Calculated properties

Formula	Case	Theory	Remark	ΔH(298 K) of reaction [eV]
reaction WO2Cl2(g) + 3/8 (CH3)2NNH2(g) → W(s) + 3/4 CO2(g) + 3/8 N2(g) + 2 HCl(g) + 1/2 H2O(g)	-	ωB97M(2) with measured sublimation enthalpies	the same calculation in ωB97M-V missed its lab check	1.19
reaction Ru(EtCp)(dmpd)(g) + CH3OH(g) → Ru(s) + Hdmpd(g) + EtCpH(g) + HCHO(g)	EtCpH: 1-ethylcyclopentadiene, Hdmpd: 2,4-dimethyl-1,3-pentadiene, dmpd: 2,4-dimethylpentadienyl	ωB97M(2) with measured sublimation enthalpies	the same calculation in ωB97M-V missed its lab check	1.11
the reaction TiI4(g) + 6 SiHCl3(g) → TiSi2(s) + 4 SiCl3I(g) + 6 HCl(g)	-	CCSD(T) with measured sublimation enthalpies and rev-vdW-DF2's formation energy of the solid	-	4.34
the reaction NiCp2(g) + 43/2 O3(g) → Ni(s) + 10 CO2(g) + 7/2 H2(g) + 43/2 O2(g) + 3/2 H2O(g)	-	ωB97M(2) with measured sublimation enthalpies	the same calculation in ωB97M-V missed its lab check	-86.24